{"formula": "Ge3Si", "sg": "C2/m", "xc": "GGA-PBEsol", "remark": "without LO-TO splitting", "top zone-centre optical mode [cm-1]": 458}